Simulation summary

Compound  Space group  Functional  ΔEf [eV atom⁻¹]  measured
CuGe3Se4  R-3m  r2SCAN+rVV10  -0.18  CuGe3Se4 (phase not stated): formation enthalpy -246 kJ/mol (298 K, EMF)
potassium bismuth protactinium oxide (K₈Bi₃Pa₅O₂₄)  P4/m  DFT-r2SCAN  -2.60  -
Zr7RhIn2  P4/mmm  DFT-r2SCAN  -0.38  -
CsPa₃O₂N₄  P-3m1  DFT-r2SCAN  -2.31  -
tantalum selenide (Ta₂Se)  P4/ncc  r2SCAN+rVV10  -0.52  -
CsNaTl₆Sr₁₂O₁₆  P3m1  r2SCAN+rVV10  -2.33  -
C₁₂F₁₀  Fdd2  r2SCAN+rVV10  -0.83  -
CsSc₂SbTe₂  P-3m1  DFT-r2SCAN  -1.34  -
CaZn2As2  P-3m1  r2SCAN+rVV10  -0.80  -
strontium zirconium selenide (SrZrSe₃)  Pnma  DFT-r2SCAN  -1.87  -
BiSbO₂S  P2₁/m  r2SCAN+D4  -1.07  -
KCl  F-43m  r2SCAN+rVV10  -2.11  KCl (Fm-3m): formation enthalpy -436 kJ/mol, or -2.26 eV/atom (standard enthalpy)
yttrium protactinium antimonide (YPaSb₂)  P4/nmm  DFT-r2SCAN  -1.00  -
Te₂S₃O₁₃  C2  r2SCAN+rVV10  -1.20  -
titanium tantalum carbide (Ti₈Ta₃C₁₁)  I4/mmm  DFT-r2SCAN  -0.94  -
ordered In₀.₅Al₀.₅As  Pca2₁  DFT-r2SCAN  -0.50  -